Formula; Space group; System; Functional; Result
Lu2Sc3Ga2N7; I4mm; -; r2SCAN; "calculated density 7.369 g/cc; mean nearest-neighbor separation 2.183 Å; lattice parameter along the a axis 3.222 Å; lattice parameter c 31.35 Å; mean radius of the first coordination shell around the lutetium site 2.293 Å"
Cu2Ge2PBi3; C2; with the lattice vectors of Cu2Sn2PBi3; HSE06; DOS within ~0.2 eV of EF 0.139 states/eV per atom
Ir2RhS8; P-1; -; PET-OMAD-S (machine-learned potential); cell volume per atom 16.1 Å3/atom
MgNiAgIn; P-42m; -; MACE-MPA-0 (machine-learned potential); cell volume per atom 17.0 Å3/atom